DFT results

surface dissociation step CoH(PF3)* + * → Co(PF3)* + H* on Co/Si-terminated CoSi(100) / rev-vdW-DF2 / Co-H distance in the transition state (breaking bond): 2.88 Å / magnitude of the transition state's imaginary frequency (rigid slab): 441 cm-1 / net Bader charge on the adsorbate in the transition state: -0.55 e / zero-point correction to the forward barrier: -0.05 eV
*CoH(PF3)3 → *Co(PF3)3 + *H on CoSi2(111) (Si-terminated) / rev-vdW-DF2 / Co-H distance in the transition state (breaking bond): 2.31 Å / magnitude of the transition state's imaginary frequency (rigid slab): 54 cm-1 / net Bader charge on the adsorbate in the transition state: -0.63 e / zero-point correction to the forward barrier: -0.02 eV